scheelite-type BaWO4 (I41/a) / r2SCAN0 (remark: the highest of several in any direction) / LO phonon at Γ 935 cm⁻¹
Al$_2$W$_3$O$_{12}$ (Pbcn) / DFT (LDA) (remark: the highest of several in any direction) / LO phonon at Γ 1062 cm⁻¹
spinel CdCr$_2$O$_4$ (Fd$\bar{3}$m) / PBEsol+U, on the crystal relaxed again in that (remark: the highest of several) / LO phonon at Γ 660 cm⁻¹
3R-LaCuO$_2$ / hybrid DFT (HSE06) (remark: the highest of several in any direction) / LO phonon at Γ 698 cm⁻¹
K$_3$GdF$_6$ (P2$_1$/c) / revPBE+D3 (remark: the highest of several in any direction) / LO phonon at Γ 415 cm⁻¹
tetragonal ErPO$_4$ / DFT (r2SCAN) (remark: the highest of several in any direction) / LO phonon at Γ 1188 cm⁻¹
wurtzite CdSe / r2SCANh (remark: the highest of several in any direction) / LO phonon at Γ 206 cm⁻¹; vs expt.: zone-centre LO phonon = 211 cm⁻¹ (wurtzite, single crystal, A1)
scheelite-type SrMoO4 (I41/a) / B3LYP (remark: the highest of several in any direction) / LO phonon at Γ 920 cm⁻¹
geikielite (MgTiO$_3$) / hybrid DFT (HSE06) (remark: the highest of several in any direction) / LO phonon at Γ 830 cm⁻¹
CuAs$_2$O$_4$ (P4$_2$/mbc) / DFT (PBE) (remark: the highest of several in any direction) / LO phonon at Γ 722 cm⁻¹
Rb$_2$ZrF$_6$ (P$\bar{3}$m1) / PBE0 (remark: the highest of several in any direction) / LO phonon at Γ 578 cm⁻¹
zircon-type TmPO$_4$ / PBE+D3 (remark: the highest of several in any direction) / LO phonon at Γ 1160 cm⁻¹